First-principles data

Compound; System; Functional; Remark; Result
amorphous HfO2 with a surface OH density of 6.7 nm⁻²; N atom (bonded to 2 C and Sn, and to Hf of the surface) of intact adsorbed Sn(NMe2)4, surface coverage 0.84 nm⁻²; HSE06 ΔSCF on r²SCAN+rVV10 geometries; "its lab check passed, but had no case like this; one small patch, and a learned potential made the glass; at best metastable, as a reacted form is lower; a bond of the surface opens"; BE(N 1s) relative to E_vac of the surface prior to adsorption (single-line experimental calibration) 403.38 eV
(101) surface of α-cristobalite SiO2 with a single-silanol density of 4.9 nm⁻²; "N atom (in C12H31MoN4; bonded to H, C and Mo; accepting an H bond from O) of the adsorbed product of the step O-H* + Mo(NtBu)2(NMe2)2 → O-Mo(NtBu)(NHtBu)(NMe2)2*, surface coverage 0.61 nm⁻²"; HSE06 ΔSCF on r²SCAN+rVV10 geometries; "its lab check passed, but had no case like this; the product may have lower forms"; BE(N 1s) relative to E_vac of the surface prior to adsorption (single-line experimental calibration) 403.11 eV
amorphous Si3N4 slab terminated by NH2 (4.3 nm⁻²) and NH (4.3 nm⁻²); "surface N atom (bonded to 2 H and Si, and to C of the adsorbate; 1.1 Å below the adsorbate-free surface's top heavy atom) beside reacted benzaldehyde (inserted into a surface Si-N bond), surface coverage 0.86 nm⁻²"; r²SCAN ΔSCF on r²SCAN+rVV10 geometries; "its lab check passed, but had no case like this; one small patch, and a learned potential made the glass; the surface is metastable, as it has a lower form; other products may be lower"; "BE(N 1s) relative to E_vac of the surface prior to adsorption (single-line experimental calibration) 404.27 eV; EB(N 1s) − EB(substrate N 1s) 3.25 eV; initial-state contribution to the N 1s core-level shift relative to the substrate peak 2.64 eV; final-state contribution to the N 1s core-level shift relative to the substrate peak 0.61 eV"
bare MgO(100); N atom (bonded to 2 C and Ti) of intact adsorbed Ti(NMe2)4, coverage 0.71 per nm²; r²SCAN ΔSCF on r²SCAN+rVV10 geometries; its lab check passed, but had no case like this; BE(N 1s) relative to E_vac of the surface prior to adsorption (single-line experimental calibration) 402.08 eV